Simulation summary

According to TM, TiSnS2Te2 (C2, #5) has a computed smallest direct gap of 1.041 eV.
According to GW (G0W0@HSE06), Sc3In2GaN6 (P3m1) (+2.25% shear strain between [1-100] and [0001]) has a computed smallest direct gap of 2.487 eV.
At the B3PW91 level, MgHg2S3 (Cc, #9) (+3.6% uniaxial strain along [010]) shows a computed smallest direct gap of 1.807 eV.
At the evGW0@PBEsol level, ordered LiCl0.5I0.5 (I-42d, #122) (+1.5% biaxial strain in the (001) plane) shows a computed smallest direct gap of 6.782 eV.
According to hybrid DFT (HSE06), RaMgPH (P3m1, #156) (+1% biaxial strain in the (0001) plane, other dimensions held) has a computed smallest direct gap of 3.015 eV, an energy relative to the unstrained cell of 1.722 meV/atom and a mean in-plane stress, positive in tension of 1.277 GPa.
At the DFT (r2SCAN) level, Ba2HFI2 (P-4m2) shows a computed smallest direct gap of 4.083 eV.
According to hybrid DFT (HSE06), ordered Ga0.8Al0.2As (R3m, #160) has a computed smallest direct gap of 1.546 eV. Experimentally, Ga0.8Al0.2As (alloy, F-43m) has a band gap of 1.7 eV (film, host layers of quantum well solar cell).
At the hybrid DFT (HSE06) level, Hf3PbO8 (Immm, #71) (-1% biaxial strain in the (001) plane) shows a computed smallest direct gap of 3.146 eV.